We ran SevenNet-l3i5 (machine-learned potential) on TiNiSb [P4/nmm] and found that its minimum optical phonon frequency ω_min at the Γ point (imaginary modes negative) is 70.25 cm⁻¹.
When monoclinic In2TeS4 [C2/m] is calculated with rVV10, the minimum optical phonon frequency ω_min at the Γ point (imaginary modes negative) is -43.87 cm⁻¹.